First-principles data

hydroxylated α-Al2O3(0001) with 5.1 μ1-OH and 5.1 μ-OH per nm², etch step *Al + *OH + HBr(g) → *Al-Br + H2O(g) (HBr turning OH into H2O), cell area 1.37 nm² by rev-vdW-DF2//r2SCAN+rVV10 (remark: not checked against measurements; a better way to the gas may need less; other bonds change too) -> desorption energy E_des of the volatile product 0.93 eV
Si(100)-(2×1) with a monolayer of hydrogen (one H on every dimerized Si), reaction Si-H* + InMe2(dmp) → Si-InMe(dmp)* + CH4 (ligand exchange on a hydrogen-ended surface; dmp = 3-dimethylaminopropyl), cell area 1.18 nm² by r2SCAN+rVV10 (remark: not checked against measurements; includes a rearrangement after desorption) -> desorption energy of the gaseous byproduct -0.08 eV
Ge(100)-(2×1) passivated with one H per dimer atom (two per dimer), etch step (*Ge)GeBr3 + Br(g) → *Ge• + GeBr4(g) (Br• breaking the last Ge-Ge back bond; once the site has reacted with 2 HBr), 1.28 nm² supercell by RPBE//r2SCAN+rVV10 (remark: not checked against measurements; a structure isn't fully relaxed; its electronic state is in doubt) -> desorption energy of the product molecule -0.35 eV
H-covered, 2×2-reconstructed GaP(001) surface, reaction Ga(C2H5)3(g) + H* → Ga(C2H5)2* + C2H6(g) (exchange with a surface group; the molecule's C atom bonds to the surface group's H atom, and the rest of the molecule stays on the surface) at a surface P atom, 1 H atom per dimer, A_cell = 1.18 nm² by HSE06-D3(BJ)//r2SCAN+rVV10 (remark: not checked against measurements; includes a rearrangement after desorption) -> desorption energy E_des (gaseous product) -0.05 eV
TiN(111) terminated by a full NH layer at the next N lattice sites, reaction N-H* + Ta(NMe2)5 → N-Ta(NMe2)4* + HNMe2 (first ligand exchange), 0.93 nm² supercell by r2SCAN+rVV10 (remark: not checked against measurements; includes a rearrangement after desorption) -> desorption energy E_des (gaseous product) -0.86 eV
fluorinated β-Ga2O3(010), with 11.6 F per nm², ligand transfer F* + SiF3Cl → Cl* + SiF4, which hands Cl to a top Ga atom (originally bonded to 3 F and 2 O), 1.37 nm² cell by r2SCAN+rVV10 (remark: not checked against measurements; includes a rearrangement after desorption; the ligand ends on another atom; the surface is metastable, as it has a lower form) -> desorption energy of the product molecule -0.20 eV
pristine NiO(100) surface, etch step *OH + *OH → *O + H2O(g) (H2O forming from OH and a neighbouring OH; once the site has reacted with 2 HBr), 1.38 nm² supercell by HSE06-D3(BJ)//r2SCAN+rVV10 (remark: not checked against measurements; includes a rearrangement after desorption; no Hubbard U; other bonds change too) -> desorption energy of the product molecule -0.20 eV
a-SiO2 surface with an areal OH density of 4.1 × 10¹⁴ cm⁻², reaction O-H* + O-Pd(acac)* → (O)2Pd* + Hacac (later ligand exchange; following O-H* + Pd(acac)2 → O-Pd(acac)* + Hacac; the grafted Pd is bonded to one O and one OH of the surface), cell area 1.45 nm² by rev-vdW-DF2//r2SCAN+rVV10 (remark: not checked against measurements; may be largely strain; one patch of a glass that a learned potential made) -> desorption energy of the gaseous byproduct 2.56 eV
otherwise unpassivated GaN(10-10) surface, reaction NH3(g) + C2H5* → NH2* + C2H6(g) (exchange with a surface group; the molecule's H atom bonds to the surface group's C atom, and the rest of the molecule stays on the surface) at a surface Ga atom, H bonded to a neighbouring N, A = 1.32 nm² per cell by r2SCAN+rVV10 (remark: not checked against measurements; includes a rearrangement after desorption) -> desorption energy E_des (gaseous product) -0.15 eV
bare zinc-blende ZnS(110), etch step *Zn + *SH + HCl(g) → *Zn-Cl + H2S(g) (HCl turning SH into H2S; once the site has reacted with 1 HCl), 1.22 nm² supercell by r2SCAN+rVV10 (remark: not checked against measurements; a better way to the gas may need less; the product is barely a minimum) -> desorption energy of the product molecule 0.17 eV
β-ZrF4(-111), ligand transfer F* + SOCl2 → Cl* + SOFCl, which hands Cl to a top Zr atom (originally bonded to 6 F), 1.80 nm² cell by rev-vdW-DF2//r2SCAN+rVV10 (remark: not checked against measurements; includes a rearrangement after desorption) -> desorption energy of the product molecule -0.31 eV
Si0.5Ge0.5(100)-(2×1) with one Cl per dimer atom, etch step (*Si)GeCl3 + Cl(g) → *Si• + GeCl4(g) (Cl• breaking the last Ge-Si back bond, from the Ge side; once the site has reacted with 2 Cl2), Ge site, starting bonds (Å): Cl 2.17, Cl 2.17, Cl 2.17, Si 2.52, cell 1.22 nm² by RPBE//r2SCAN+rVV10 (remark: not checked against measurements; includes the strain of a crowded layer; its electronic state is in doubt; one random arrangement of the alloy) -> desorption energy of the product molecule -0.20 eV
OH-terminated a-Ta2O5, 4.7 OH/nm², etch step *Ta + *OH + HCl(g) → *Ta-Cl + H2O(g) (HCl turning OH into H2O), 1.27 nm² supercell by r2SCAN+rVV10 (remark: not checked against measurements; a better way to the gas may need less; one patch of a glass that a learned potential made; the surface is metastable, as it has a lower form) -> desorption energy of the product molecule 1.34 eV